First-principles data

In2Na3NiO6 (C2/m, monoclinic) | r²SCAN+U | magnetization M: 0.00 μ_B/atom
Co3MnN4 (I-42m, tetragonal) | r2SCAN | magnetization M: 0.04 μ_B/atom
K2Np3O12Rh (P1, triclinic) | r²SCAN+U | magnetization M: 0.11 μ_B/atom
Tl2Ca2PuO6 (C2/m) | r2SCAN | magnetization M: 0.18 μ_B/atom
Sc3Zn (Imma, orthorhombic) | r2SCAN | magnetization M: 0.18 μ_B/atom
Fe3Sn4 (C2/m) | r2SCAN | magnetization M: 0.00 μ_B/atom
Fe7O20P4 (P-1, triclinic) | r²SCAN+U | magnetization M: 0.13 μ_B/atom
MnRh2Sc (Fm-3m, cubic) | r2SCAN | magnetization M: 1.12 μ_B/atom
WFe2Zn (Fm-3m) | r2SCAN | magnetization M: 0.00 μ_B/atom
Fe4InNb (F-43m, cubic) | r2SCAN | magnetization M: 1.34 μ_B/atom
CaLa8Rh4 (C2/m, monoclinic) | r2SCAN | magnetization M: 0.00 μ_B/atom
Ir9VW2 (P4/mmm, tetragonal) | r2SCAN | magnetization M: 0.07 μ_B/atom
Fe6GaIr (R-3m, rhombohedral) | r2SCAN | magnetization M: 2.17 μ_B/atom
Ni7SnP2 (I4/mmm) | r2SCAN | magnetization M: 0.03 μ_B/atom
Ce2Rb3S6Sn (C2/m, monoclinic) | r²SCAN+rVV10 | magnetization M: 0.00 μ_B/atom
As2BaCr2 (I4/mmm, tetragonal) | r2SCAN | magnetization M: 0.00 μ_B/atom
MoNb14V (P4/mmm, tetragonal) | r2SCAN | magnetization M: 0.00 μ_B/atom
CoV8 (I4/mmm, tetragonal) | r2SCAN | magnetization M: 0.05 μ_B/atom
Co3Hf2Zr (P4/mmm, tetragonal) | r2SCAN | magnetization M: 0.49 μ_B/atom
NbScSi (I4/mmm, tetragonal) | r2SCAN | magnetization M: 0.00 μ_B/atom
Cr2RuV3 (P4/mmm, tetragonal) | r2SCAN | magnetization M: 0.10 μ_B/atom
NiO6RhSr2 (I4/m, tetragonal) | r²SCAN+U | magnetization M: 0.00 μ_B/atom
CuHf2Mn (Fm-3m, cubic) | r2SCAN | magnetization M: 0.00 μ_B/atom
NiRh5Pt6 (Immm) | r2SCAN | magnetization M: 0.52 μ_B/atom
SrRhV2O8 (P-3m1) | r2SCAN | magnetization M: 0.08 μ_B/atom
Rb3TiF8 (Cmcm) | r2SCAN | magnetization M: 0.08 μ_B/atom
K2PuTe6Th2 (C2/m, monoclinic) | r²SCAN+rVV10 | magnetization M: 0.55 μ_B/atom
FeO6Pd3 (Cmmm, orthorhombic) | r²SCAN+U | magnetization M: 0.00 μ_B/atom
C6H4CuN4O2 (P2_1/c, monoclinic) | r²SCAN+rVV10 | magnetization M: 0.00 μ_B/atom
CrIn2O8Pu (Cmmm, orthorhombic) | r2SCAN | magnetization M: 0.33 μ_B/atom
V4Cr2Mn3 (P-3m1) | r2SCAN | magnetization M: 0.00 μ_B/atom
C12H8CuN10 (P21/c) | r²SCAN+rVV10 | magnetization M: 0.03 μ_B/atom